Calculated properties

the aqueous cleavage of the Si-N bond of Si(SiH3)(NH2)2-NHSiH3 (a cluster model of silicon-rich nitride) by HF with H3O⁺ (3 further explicit waters, etchant at 1 mol/L, its parts already together, associative path) was studied in ωB97M-V/SMD//B3LYP-D4 (remark: this method missed its lab check), where its electronic energy of the first transition state relative to the separated reactants (Si-O forms) equals -100.3 kJ/mol, its electronic energy of the first intermediate relative to the separated reactants (adduct) equals -127.9 kJ/mol, its electronic energy of the second transition state relative to the separated reactants (2 H transfers) equals -113.6 kJ/mol and its electronic energy of the third transition state relative to the separated reactants (Si-F forms and 2 H transfers) equals -124.6 kJ/mol. The reaction O-AlMe(OiPr)* + H2O → O-Al(OH)(OiPr)* + CH4 (co-reactant's ligand exchange; following O-H* + AlMe2(OiPr) → O-AlMe(OiPr)* + CH4; the grafted Al is bonded to one O and one OH of the surface) on hydroxylated hexagonal La2O3(0001), with 10.0 OH per nm² (1.20 nm² cell) was studied in RPBE//r²SCAN+rVV10 (remark: not checked against measurements), where its adsorption energy before reaction (negative if bound) equals -0.12 eV, its reaction energy (from the separated reactants to the separated products) equals -1.60 eV, its reaction energy (from the separated reactants to the adsorbed products, before desorption) equals -1.50 eV and its desorption energy of the gaseous product equals -0.10 eV. A Lu–Lu defect pair (Lu_Hf–Lu_Hf) in monoclinic hafnium oxide [P21/c, No. 14] (net spin 0 μB at charge 0 and 1 μB at charge -1, in a metastable form at charge -1) was studied in DFT-r2SCAN (remark: one charge is never the lowest (negative U); this method missed its lab check), where its transition level above valence band (0/-1) equals 0.43 eV and its transition level below conduction band (0/-1) equals 4.16 eV. Within HSE06 ΔSCF on r²SCAN+rVV10 geometries, a Cl atom (bonded to Sn of the surface) of reacted SiMe3Cl (split into C3H9Si (on O) and Cl (on Sn)) on bare rutile SnO2(110) (coverage 0.78 per nm²) (remark: not checked against measurements; other products may be lower) is found to have a core-level Cl 2p3/2 binding-energy shift (relative to Cl bonded to Si in gaseous SiMe3Cl) of -0.96 eV. An O atom (in OH; bonded to H, and to C of the surface) of reacted atomic O (turned into OH (with H from the slab, on C)) on diamond (111) capped by a monolayer of H, one on each top C (coverage 1.14 per nm²) was studied in r²SCAN ΔSCF on r²SCAN+rVV10 geometries (remark: not checked against measurements; other products may be lower), where its core-level O 1s binding-energy shift (relative to O bonded to 2 H in gaseous H2O) equals -3.45 eV, its initial-state part of the O 1s shift (relative to O bonded to 2 H in gaseous H2O) equals -0.38 eV and its final-state (screening) part of the O 1s shift (relative to O bonded to 2 H in gaseous H2O) equals -3.07 eV. Within PBEsol on HSE06 geometries, Te on the O site (Te_O) in monoclinic zirconia (charge -1, spin 1/2, on the O site with 3 Zr at a mean 2.09 Å, about C1 symmetry, nucleus: Zr with 6 O at 2.11 to 2.26 Å and 1 Te at 2.60 Å, with the most spin) (remark: not checked against measurements) is found to have a quadrupole coupling eQVzz/h of ⁹¹Zr of -40.1 MHz. A C–C defect pair (C_O–C_O) in α-alumina [R-3c, No. 167] (charge -1, spin 1/2, about C1 symmetry, nucleus: O with 4 Al at 1.83 to 2.10 Å, 3.56 Å from the atom with the most spin) was studied in DD-PBE0 on HSE06 geometries, where its isotropic ¹⁷O hyperfine coupling a equals -9.93 MHz, its axial ¹⁷O hyperfine coupling b (A∥ = a + 2b) equals -1.81 MHz and its net spin on the atom (in its Voronoi cell) equals 0.012 electrons. Within DFT-HSE06, Ga_Hf point defect close to the interface of amorphous HfO2 on amorphous InGaZn4O7 (2.1 Å into the amorphous HfO2 from interface 2, at a site bonded to 8 O) (remark: one site in one model) is found to have a net spin moment (charge state 0) of 1 μB, a length of the Ga atom's shortest bond, to O (charge state 0) of 1.896 Å, an intrinsic atomic orbital (IAO) charge of the Ga atom (charge state 0) of 0.98 e and a largest Hirshfeld spin of one atom, on O (charge state 0) of 0.50 μB.